DFT results

ScMgAu₂Si₂ (P6̄m2)
functional: r2SCAN
bulk resistivity times mean free path along the axis where the product is largest: 20.1 ×10⁻¹⁶ Ω m²

Y₄IrGe₈ (Pmm2)
functional: r2SCAN
bulk resistivity times mean free path along the axis where the product is largest: 88.0 ×10⁻¹⁶ Ω m²

YScRu (I4mm)
functional: r2SCAN
bulk resistivity times mean free path along the axis where the product is largest: 43.5 ×10⁻¹⁶ Ω m²

Ca₆Zn₅Si (Cmmm)
functional: r2SCAN
bulk resistivity times mean free path along the axis where the product is largest: 21.5 ×10⁻¹⁶ Ω m²

BaPdSn2Si (I4mm)
functional: r2SCAN
bulk resistivity times mean free path along the axis where the product is largest: 23.4 ×10⁻¹⁶ Ω m²

La₅Ru₂Au₂ (Cmce)
functional: r2SCAN
bulk resistivity times mean free path along the axis where the product is largest: 52.6 ×10⁻¹⁶ Ω m²

Nb₅Co₄P₄ (I4/m)
functional: r2SCAN
bulk resistivity times mean free path along the axis where the product is largest: 28.4 ×10⁻¹⁶ Ω m²
current spin polarisation P: 0.0 %

MgZr₂Se₄ (P2/m)
functional: r2SCAN
bulk resistivity times mean free path along the axis where the product is largest: 134 ×10⁻¹⁶ Ω m²

V₃Mo₂Cr₂ (C2/m)
functional: r2SCAN
bulk resistivity times mean free path along the axis where the product is largest: 16.8 ×10⁻¹⁶ Ω m²

Ca2Co2AlC (Immm)
functional: r2SCAN
bulk resistivity times mean free path along the axis where the product is largest: 147 ×10⁻¹⁶ Ω m²

Ba3InGe (Fmmm)
functional: r2SCAN
bulk resistivity times mean free path along the axis where the product is largest: 59.9 ×10⁻¹⁶ Ω m²
current spin polarisation P: 12 %

Y₆CoSn₂ (Imm2)
functional: r2SCAN
bulk resistivity times mean free path along the axis where the product is largest: 149 ×10⁻¹⁶ Ω m²
current spin polarisation P: -14 %